Calculated properties

Calculations on the β-RbCO2 (010) surface (11.3 Å thick film) with TASK yield a work function Φ of 3.50 eV.
With optB88-vdW, we obtain for orthorhombic Mn2Fe4GeGa [Amm2] a calculated electronic band gap of 0.00 eV.